DFT results

| compound | symmetry | case | functional | remark | result |
|---|---|---|---|---|---|
| sinoite (Si2N2O) | - | +3% biaxial strain in the (010) plane | r2SCAN meta-GGA | - | hole eff. mass (directional harmonic avg.) 1.931 m_e |
| Ta4CN3 | R-3m, No. 166 | at 5 GPa | DFT (PBE) | - | electronic DOS in a window of about ±0.2 eV centered on the Fermi energy 0.353 states/eV per atom |
| Mg2GeZnS4 | P4mm, No. 99 | +4.5% shear strain between [100] and [001] | TPSS | doubtful: the cells may differ in a second way, such as a distortion that only some of them made, so their differences needn't come from the stated change | electronic DOS in a window of about ±0.2 eV centered on the Fermi energy 0.031 states/eV per atom |
| MnVP2 | P-3m1, No. 164 | - | DFT (PBEsol) | - | net spin moment 0.3 μB/atom |
| CuZn5O6 | P3m1, No. 156 | +2.25% shear strain between [11-20] and [0001] | WC | - | maximum local spin moment 0.001 μ_B |
| KNaSbNbO6 | F-43m, No. 216 | -1.5% biaxial strain in the (110) plane | DFT (PBE) | doubtful | CBM effective mass 0.35 m_e |
| ordered W0.5Mo0.5PCl | P-6m2, No. 187 | at 6 GPa | PBE+D3(BJ) | - | electronic DOS in a window of about ±0.2 eV centered on the Fermi energy 0.645 states/eV per atom |
| Fe4Se3F5 | Cmcm, No. 63 | - | PBE+U | not the ground state | electronic DOS in a window of about ±0.4 eV centered on the Fermi energy 0.222 states/eV per atom; electron spin polarization in an energy window around EF 47.53 %; maximum local spin moment 3.588 μ_B |
| ordered CdSe0.75Te0.25 | Pmm2, No. 25 | - | r2SCAN meta-GGA | - | average volume per atom 30 Å³ per atom |
| Li3Zn | Fm-3m, No. 225 | - | vdW-DF2 | - | calculated band gap Eg 0.0 eV |
| LuScO3 | Pnma, No. 62 | - | HSE03 | - | calculated band gap Eg 6.1 eV |
| CsBaSb4 | Pm, No. 6 | -0.5% biaxial strain in the (100) plane | revPBE+D3(BJ) | - | electronic DOS in a window of about ±0.2 eV centered on the Fermi energy 0.281 states/eV per atom; ΔE vs. the undeformed cell 0.161 meV atom⁻¹; mean in-plane stress σ∥ (positive = tensile) -0.166 GPa |